First-principles data

(211) twin boundary in θ-CuAl2 with W at the Al site, with 1.36 solute atoms per square nanometre by RPBE (remark: not checked against measurements; may include another fault beside the boundary) → ΔE_seg, most stable site, referenced to the like site in bulk CuAl2 (negative for binding) -0.76 eV